DFT results

Sr3LaY3O9 (No. 146) by DFT (r2SCAN) => ρ_calc 5.031 g/cm^3, average nearest-neighbor distance 2.279 Å, lattice parameter along the a axis 5.984 Å, c 25.94 Å, mean first-shell distance at the Sr site 2.621 Å
YIr2Ga2 (I4/mmm) by DFT (PBEsol) => ρ_calc 11.69 g/cm^3, average nearest-neighbor distance 2.595 Å, lattice parameter along the a axis 4.191 Å, c 9.916 Å, ⟨d⟩ from the Y site to its 16 NNs 3.225 Å
W2Te3Se (No. 8) by r²SCAN+rVV10 => ρ_calc 9.368 g/cm^3, average nearest-neighbor distance 2.628 Å, lattice parameter along the a axis 28.71 Å, unit-cell parameter b 3.477 Å, c 6.018 Å, β angle of the conventional unit cell 101.8 °
VWIrPt (No. 47) by DFT (r2SCAN) => ρ_calc 17.91 g/cm^3, average nearest-neighbor distance 2.716 Å, lattice parameter along the a axis 3.817 Å, unit-cell parameter b 3.866 Å, c 3.909 Å, ⟨d⟩ from the Pt site to its 12 NNs 2.732 Å
MgCdHgS3 (No. 44) by DFT (r2SCAN) => ρ_calc 4.869 g/cm^3, average nearest-neighbor distance 2.502 Å, lattice parameter along the a axis 4.130 Å, unit-cell parameter b 4.132 Å, c 17.33 Å, ⟨d⟩ from the S site to its 4 NNs 2.521 Å
Ag4CuSi (No. 123) by DFT (r2SCAN) => ρ_calc 8.047 g/cm^3, average nearest-neighbor distance 2.593 Å, lattice parameter along the a axis 4.277 Å, c 5.900 Å, ⟨d⟩ from the Ag site to its 10 NNs 2.839 Å
Sc4O4I3Br (No. 8) by r²SCAN+D3(BJ) => ρ_calc 4.504 g/cm^3, average nearest-neighbor distance 2.385 Å, lattice parameter along the a axis 18.97 Å, unit-cell parameter b 3.836 Å, c 7.143 Å, β angle of the conventional unit cell 92.30 °
Pt2CdGa2 (No. 164) by DFT (r2SCAN) => ρ_calc 12.10 g/cm^3, average nearest-neighbor distance 2.520 Å, lattice parameter along the a axis 4.424 Å, c 5.200 Å, ⟨d⟩ from the Cd site to its 6 NNs 2.736 Å
AgGaGeS4 (No. 82) by hybrid DFT (HSE06) => ρ_calc 3.886 g/cm^3, average nearest-neighbor distance 2.283 Å, lattice parameter along the a axis 5.773 Å, c 9.706 Å; vs experiment: AgGaGeS4 (orthorhombic, Fdd2): density 3.9726 g/cm³ (X-ray density)
Y2Hf2GeSi (P4mm) by DFT (r2SCAN) => ρ_calc 7.776 g/cm^3, average nearest-neighbor distance 2.923 Å, lattice parameter along the a axis 4.172 Å, c 7.799 Å, ⟨d⟩ from the Hf site to its 8 NNs 2.917 Å
BaCaZn2In2 (No. 164) by DFT (r2SCAN) => ρ_calc 5.446 g/cm^3, average nearest-neighbor distance 2.996 Å, lattice parameter along the a axis 4.799 Å, c 8.222 Å, ⟨d⟩ from the In site to its 3 NNs 2.772 Å
Ca6AgAuIn4 (No. 139) by DFT (r2SCAN) => ρ_calc 5.171 g/cm^3, average nearest-neighbor distance 3.238 Å, lattice parameter along the a axis 5.330 Å, c 22.71 Å, avg. distance from Ag to its 8 NNs 3.192 Å, avg. distance from Au to its 8 NNs 3.192 Å
CdHgZn2S4 (No. 82) by hybrid DFT (HSE06) => ρ_calc 5.249 g/cm^3, average nearest-neighbor distance 2.404 Å, lattice parameter along the a axis 5.683 Å, c 11.21 Å, ⟨d⟩ from the S site to its 4 NNs 2.453 Å
Sr3BAsO3 (No. 194) by DFT (r2SCAN) => ρ_calc 4.193 g/cm^3, average nearest-neighbor distance 2.059 Å, lattice parameter along the a axis 5.282 Å, c 13.00 Å, mean first-shell distance at the Sr site 2.588 Å
LaRhGe (P-6m2) by DFT (r2SCAN) => ρ_calc 7.747 g/cm^3, average nearest-neighbor distance 2.732 Å, lattice parameter along the a axis 4.274 Å, c 4.260 Å, ⟨d⟩ from the Rh site to its 3 NNs 2.468 Å
SnNb3C2Ge2 (No. 25) by DFT (PBEsol) => ρ_calc 6.505 g/cm^3, average nearest-neighbor distance 2.206 Å, lattice parameter along the a axis 3.156 Å, unit-cell parameter b 3.315 Å, c 13.83 Å, ⟨d⟩ from the Nb site to its 2 NNs 2.019 Å
Nb4Ta3TiSi4 (No. 12) by DFT (r2SCAN) => ρ_calc 9.042 g/cm^3, average nearest-neighbor distance 2.637 Å, lattice parameter along the a axis 5.272 Å, unit-cell parameter b 14.21 Å, c 5.271 Å, β angle of the conventional unit cell 92.08 °
ZnCd2Te3 (No. 156) by DFT (r2SCAN) => ρ_calc 5.648 g/cm^3, average nearest-neighbor distance 2.743 Å, lattice parameter along the a axis 4.526 Å, c 22.31 Å, ⟨d⟩ from the Zn site to its 4 NNs 2.707 Å
HfCuZn2 (No. 216) by DFT (r2SCAN) => ρ_calc 10.38 g/cm^3, average nearest-neighbor distance 2.685 Å, lattice parameter along the a axis 6.201 Å, ⟨d⟩ from the Cu site to its 8 NNs 2.685 Å
CdZn3Se4 (No. 38) by DFT (r2SCAN) => ρ_calc 5.097 g/cm^3, average nearest-neighbor distance 2.467 Å, lattice parameter along the a axis 4.098 Å, unit-cell parameter b 9.824 Å, c 10.11 Å, ⟨d⟩ from the Se site to its 4 NNs 2.511 Å
Pb4ZnS5 (No. 166) by hybrid DFT (HSE06) => ρ_calc 7.201 g/cm^3, average nearest-neighbor distance 2.871 Å, lattice parameter along the a axis 4.082 Å, c 50.54 Å, ⟨d⟩ from the Zn site to its 6 NNs 2.685 Å
CaCd2Zn2S5 (No. 160) by hybrid DFT (HSE06) => ρ_calc 3.815 g/cm^3, average nearest-neighbor distance 2.444 Å, lattice parameter along the a axis 4.062 Å, c 50.81 Å, mean first-shell distance at the S site 2.497 Å
Ta3W2Nb (No. 123) by DFT (r2SCAN) => ρ_calc 16.13 g/cm^3, average nearest-neighbor distance 2.796 Å, lattice parameter along the a axis 3.240 Å, c 9.837 Å, ⟨d⟩ from the Nb site to its 8 NNs 2.867 Å
TiRu6P4 (No. 187) by DFT (r2SCAN) => ρ_calc 8.740 g/cm^3, average nearest-neighbor distance 2.357 Å, lattice parameter along the a axis 6.839 Å, c 3.650 Å, ⟨d⟩ from the Ti site to its 12 NNs 2.902 Å
Sr2Ir (No. 225) by DFT (PBEsol) => ρ_calc 6.742 g/cm^3, average nearest-neighbor distance 3.086 Å, lattice parameter along the a axis 7.127 Å, ⟨d⟩ from the Ir site to its 8 NNs 3.086 Å
Ca3SrTa2O9 (No. 176) by DFT (r2SCAN) => ρ_calc 5.355 g/cm^3, average nearest-neighbor distance 2.059 Å, lattice parameter along the a axis 5.678 Å, c 15.85 Å, avg. distance from Ca to its 6 NNs 2.455 Å
SrCrF6 (P312) by DFT (r2SCAN) => ρ_calc 3.396 g/cm^3, average nearest-neighbor distance 1.901 Å, lattice parameter along the a axis 5.322 Å, c 5.055 Å, ⟨d⟩ from the Cr site to its 6 NNs 1.825 Å
ZrTaGaC (P-3m1) by DFT (r2SCAN) => ρ_calc 9.478 g/cm^3, average nearest-neighbor distance 2.386 Å, lattice parameter along the a axis 3.221 Å, c 13.81 Å, ⟨d⟩ from the Zr site to its 3 NNs 2.267 Å
Y2ZnAl (No. 225) by DFT (r2SCAN) => ρ_calc 4.845 g/cm^3, average nearest-neighbor distance 3.110 Å, lattice parameter along the a axis 7.182 Å, ⟨d⟩ from the Y site to its 8 NNs 3.110 Å
InAl2GaP3As (Amm2) by hybrid DFT (HSE06) => ρ_calc 3.780 g/cm^3, average nearest-neighbor distance 2.398 Å, lattice parameter along the a axis 3.981 Å, unit-cell parameter b 7.976 Å, c 11.24 Å, avg. distance from Ga to its 4 NNs 2.427 Å
Ga3Al5As8 (No. 156) by DFT (r2SCAN) => ρ_calc 4.286 g/cm^3, average nearest-neighbor distance 2.454 Å, lattice parameter along the a axis 4.002 Å, c 26.36 Å, ⟨d⟩ from the As site to its 4 NNs 2.457 Å
Cs2TlInO4 (No. 10) by DFT (r2SCAN) => ρ_calc 7.638 g/cm^3, average nearest-neighbor distance 2.451 Å, lattice parameter along the a axis 6.044 Å, unit-cell parameter b 3.482 Å, c 7.001 Å, β angle of the conventional unit cell 106.7 °